Calculated properties

With DFT-r2SCAN, we obtain for the (10-11) facet of Nb-Co-Zn compound Nb2Co3Zn2 (R-3m) (film thickness 10.7 Å) an E_vac − E_F of 3.5 eV. With BEEF-vdW, we obtain for the (110) surface of IrRhZnSi (F-43m) (4.2 Å film) an E_vac − E_F of 5.1 eV.